With r²SCAN, we obtain for VNbC<sub>2</sub> in #166 a calculated E<sub>g</sub> of 0.00 eV.